Calculated properties

Crystal; System; Functional; Remark; Initial-state O 1s core-level binding energy shift relative to the O average in the defect-free film [eV]; Change in the atom's initial-state O 1s binding energy on introducing the defect [eV]
amorphous InGaZnO₄; "O atom (bonded to 2 In, 1 Ga and 1 Zn; 3.09 Å from the defect) at an O vacancy holding one H (charge +1; as H on metal; the missing O was bonded to 1 In, 1 Ga and 1 Zn; nearest metals Ga at 2.0 Å, Zn at 2.0 Å, In at 2.5 Å, Zn at 3.2 Å and In at 3.4 Å)"; r2SCAN; "not checked against measurements; a learned potential made the glass; without the cell's charged background, about 0.2 eV higher per unit of positive charge; with the core hole its sign may differ"; 0.31; 0.12